Calculated properties

Within PBEsol+D3(BJ), oxygen-site nitrogen in alpha-AgGaO2 (sublattice concentration 1/14) (remark: doubtful: the moment doesn't fit the electron count, so bands are partly filled on this k-mesh) is found to have a net spin magnetization integrated over the cell of 0.773 Bohr magnetons and a maximum local spin moment of 0.107 Bohr magnetons.

Within revPBE+D3(BJ), an atomically thin sheet of InSbSeTe2 (R3m) (1L nanosheet) is found to have a CBM effective mass of 0.30 mₑ.

The (110) surface of Fe2CoNi2 (I4mm) (6.9 Å film) was studied in PBEsol, where its average nearest-neighbor distance equals 2.412 Å, its slab thickness between the outermost nuclei equals 5.233 Å and its smallest interatomic separation equals 2.355 Å.

Within PBEsol, Mg3RuC4 (Immm) is found to have a calculated bandgap energy of 0.00 eV.

Within PBE, ordered Zr0.25Ti0.75N (Cmmm) is found to have a D(E) averaged from about 0.4 eV below to about 0.4 eV above EF of 0.422 states/eV per atom.

An atomically thin sheet of CdI2-type SnSe2 (1L nanosheet) was studied in PBE+D3, where its electron affinity χ equals 5.20 eV. As measured, SnSe2 (P-3m1) has an electron affinity of 5.18 eV (n-type).

Within PET-OMat-S (machine-learned potential), a (100) slab of In3PAsSb (Imm2) (6.5 Å slab) is found to have a γ_surf of 0.45 J m⁻².

A (001) slab of AgCu (P4/nmm) (7.2 Å slab) was studied in PBEsol, where its γ_surf equals 1.12 J m⁻².